| crystal | system | method | remark | result |
|---|---|---|---|---|
| clean (2 × 1) Si(001) surface | band of the Si-H stretch of SiH bonded to three Si (one mode per cell) at the reacting site after the step SiH4(g) → SiH3* + H* (at neighbouring atoms of two dimers in one row (bare Si and bare Ge)), 2.4 nm² cell | r2SCAN+rVV10 | the product may have lower forms | average bond length for the stretching mode 1.494 Å; Cartesian harmonic force constant k coupling the two atoms along their bond 15.9 eV/Å² |
| amorphous SiO₂ with 4.1 OH/nm² | band of the Hf-N stretch of N bonded to two C and Hf (mixed with the rock of CH3 bonded to C; skeletal bend at N bonded to two C and Hf; the highest in wavenumber of 3 such; one mode per cell) at the reacting site after the step O-H* + Hf(NEtMe)4 → O-Hf(NEtMe)3* + HNEtMe, 1.5 nm² cell | rev-vdW-DF2 | one small patch, and a learned potential made the glass; the product may have lower forms | average bond length for the stretching mode 2.010 Å |